BEEF-vdW run on CaRu2BGe2 (space group P4/mmm), neutral Ca-on-Ru antisite, 24-atom cell finished: electronic density of states near the Fermi level (within about 0.4 eV) = 0.328 states/eV per atom
MS1 run on Y2HfN3 (space group P-3m1), Zr substituting for Hf, 1 in 4 finished: electronic density of states near the Fermi level (within about 0.4 eV) = 0.182 states/eV per atom
SG4 run on lanthanum palladium copper germanide (La2PdCuGe2) (space group #187), neutral Pd self-interstitial (Pd(i)), 24-atom cell finished: electronic density of states near the Fermi level (within about 0.4 eV) = 0.588 states/eV per atom
vdW-DF2 run on Ag-In compound Ag4In (space group #87), Li on the Ag site (Li(Ag)), 3.12% Li (remark: doubtful) finished: electronic density of states near the Fermi level (within about 0.4 eV) = 0.292 states/eV per atom
r2SCAN+rVV10 run on C15 Co2Nb, Sn on the Co site (Sn(Co)), 1 in 16 finished: electronic density of states near the Fermi level (within about 0.4 eV) = 1.351 states/eV per atom
hybrid DFT (HSE06) run on W2Pt2AgAu (space group Imma) finished: electronic density of states near the Fermi level (within about 0.4 eV) = 0.334 states/eV per atom
hybrid DFT (HSE06) run on TaW3Mo2N6 (space group Cm) finished: electronic density of states near the Fermi level (within about 0.4 eV) = 0.399 states/eV per atom
DFT (r2SCAN) run on Ru-In compound RuIn2 (space group #123) finished: electronic density of states near the Fermi level (within about 0.4 eV) = 0.444 states/eV per atom
HSE12s run on La2Rh3AuGa4 (space group P-4m2), neutral O interstitial, 30-atom cell finished: electronic density of states near the Fermi level (within about 0.4 eV) = 0.522 states/eV per atom
DFT (r2SCAN) run on Cu-Zn compound Cu7Zn (space group #225), Ga on the Zn site (Ga(Zn)), 1 in 4 finished: electronic density of states near the Fermi level (within about 0.4 eV) = 0.277 states/eV per atom
rMS-RPBEl run on Fe-Al compound Fe3Al4 (space group #12) finished: electronic density of states near the Fermi level (within about 0.4 eV) = 0.454 states/eV per atom, spin polarization near the Fermi level = -24.06 %, largest local magnetic moment (spin contribution) = 2.104 μ_B
DFT (LDA) run on barium vanadium oxide (Ba5V5O14) (space group #164) finished: electronic density of states near the Fermi level (within about 0.4 eV) = 0.386 states/eV per atom, spin polarization near the Fermi level = 37.51 %, largest local magnetic moment (spin contribution) = 1.651 μ_B
hybrid DFT (HSE06) run on strontium copper zinc arsenide (Sr3Cu2Zn2As4) (space group #164), Hg on the Cu site (Hg(Cu)), 1 in 6 finished: electronic density of states near the Fermi level (within about 0.4 eV) = 0.131 states/eV per atom
rVV10 run on Pt4HfS4Se6 (space group #12), neutral S monovacancy (V(S)) (next to 2 Hf and 1 Pt), 30-atom cell finished: electronic density of states near the Fermi level (within about 0.4 eV) = 0.187 states/eV per atom
optB88-vdW run on Sr4Zn3Si (space group Pmm2) finished: electronic density of states near the Fermi level (within about 0.4 eV) = 0.743 states/eV per atom
SCAN run on Ga2In2BAs5 (space group #160), Si on the As site (Si(As)) (next to 1 Ga and 3 In), 20% Si finished: electronic density of states near the Fermi level (within about 0.4 eV) = 0.151 states/eV per atom
DFT-PBEsol run on yttrium scandium oxide (Y2Sc2O) (space group #123), neutral Sc monovacancy (V(Sc)) (12-fold site), 30-atom cell finished: electronic density of states near the Fermi level (within about 0.4 eV) = 1.141 states/eV per atom
HSE12s run on Ta7MoSi4 (space group C2), middle pair finished: electronic density of states near the Fermi level (within about 0.4 eV) = 0.469 states/eV per atom
rVV10 run on SnWS2Se2 (space group #187) finished: electronic density of states near the Fermi level (within about 0.4 eV) = 0.373 states/eV per atom
r2SCAN+rVV10 run on calcium tantalum iridium silicide (Ca2TaIr4Si3) (space group #115), neutral Si-on-Ir antisite defect (Si(Ir)) (site 1 of 3), 30-atom cell finished: electronic density of states near the Fermi level (within about 0.4 eV) = 0.491 states/eV per atom
HISS run on ordered Hf0.375Zr0.375Ti0.25N (space group #8) finished: electronic density of states near the Fermi level (within about 0.4 eV) = 0.289 states/eV per atom
DFT (r2SCAN) run on Zr-Pt compound ZrPt8 (space group #12) finished: electronic density of states near the Fermi level (within about 0.4 eV) = 0.814 states/eV per atom
DFT-PBEsol run on Ba6PN2 (space group #2), neutral Ba monovacancy (V(Ba)) (next to 3 N), 36-atom cell (remark: doubtful: it relaxed to a cell whose proportions differ from the given one's by over 8%) finished: electronic density of states near the Fermi level (within about 0.4 eV) = 0.551 states/eV per atom
DFT (LDA) run on Ge2SnTe4 (space group P-1), Sb substituting for Ge, 1 in 10 finished: electronic density of states near the Fermi level (within about 0.4 eV) = 0.401 states/eV per atom
DFT (LDA) run on La-Ni-Pd compound La2Ni3Pd4 (space group #69) finished: electronic density of states near the Fermi level (within about 0.4 eV) = 0.931 states/eV per atom
DFT (r2SCAN) run on TaSnPtS6, neutral S vacancy (next to 1 Pt and 2 Sn) in a sheet, 27-atom cell finished: electronic density of states near the Fermi level (within about 0.4 eV) = 0.248 states/eV per atom
DFT (r2SCAN) run on calcium lanthanum selenide (CaLaSe2) (space group #141), S on the Se site (S(Se)), 1 in 16 finished: electronic density of states near the Fermi level (within about 0.4 eV) = 0.385 states/eV per atom
vdW-DF3-opt2 run on Sr-Pd-In compound SrPdIn (space group #62) finished: electronic density of states near the Fermi level (within about 0.4 eV) = 0.525 states/eV per atom
optB88-vdW run on niobium platinum germanide (Nb6PtGe) (space group #200), neutral Pt monovacancy (V(Pt)), 32-atom cell finished: electronic density of states near the Fermi level (within about 0.4 eV) = 1.156 states/eV per atom
HISS run on yttrium scandium zirconium nitride (Y2ScZr3N6) (space group #12), neutral Zr-on-Y antisite defect (Zr(Y)), 36-atom cell finished: electronic density of states near the Fermi level (within about 0.4 eV) = 0.188 states/eV per atom
hybrid DFT (HSE06) run on Ta-Cr-Mo compound Ta8Cr15Mo (space group #166) finished: electronic density of states near the Fermi level (within about 0.4 eV) = 0.627 states/eV per atom
r2SCAN+rVV10+SOC run on Hf4N (space group Cmmm) finished: electronic density of states near the Fermi level (within about 0.4 eV) = 0.516 states/eV per atom